orthorhombic SSbSc₂ [Pnma], (110) face | r²SCAN+rVV10 | electron work function 3.03 eV
Sc4TiN4 [I4/m], (310) surface | r²SCAN | electron work function 2.39 eV
L12 FeNi3 [Pm-3m], (221) surface | r²SCAN | electron work function 4.55 eV
rhombohedral Cu₄KSe₂ [R-3m], (10-17) face | r²SCAN | electron work function 3.77 eV
cubic BLiSi [F-43m], (110) face | r²SCAN+rVV10 | electron work function 3.63 eV
orthorhombic B₄ReTh [Cmmm], (110) face | r²SCAN+rVV10 | electron work function 3.90 eV
NdPt2AlSi [P4/nmm], (101) surface | r²SCAN | electron work function 3.30 eV
FeB-type titanium monosilicide [Pnma], (110) face | GGA-PBEsol | electron work function 4.10 eV
ZrPtGa [Pnma], (210) surface | r²SCAN | electron work function 4.05 eV
tetragonal Ce₂O₂Sn [I4/mmm], (102) face | r²SCAN | electron work function 3.12 eV
hexagonal Al₅V [P6₃22], (10-10) face | r²SCAN | electron work function 4.18 eV
cubic AlBe₄Cu [F-43m], (110) face | r²SCAN | electron work function 4.42 eV
Sc5Ge2Te2 [Cmce], (100) surface | r²SCAN+rVV10 | electron work function 3.79 eV
triclinic Al₃Fe₄Si [P-1], (001) face | r²SCAN | electron work function 4.26 eV
orthorhombic Fe₅Ir₇ [Cmmm], (061) face | r²SCAN | electron work function 5.11 eV
hexagonal AlOTi₂ [P6₃/mmc], (10-10) face | r²SCAN | electron work function 3.64 eV